Simulation summary

Compound  Symmetry  Theory  Ionization energy [eV]
(010)-oriented MgB12H9 surface  Cm  r²SCAN  4.85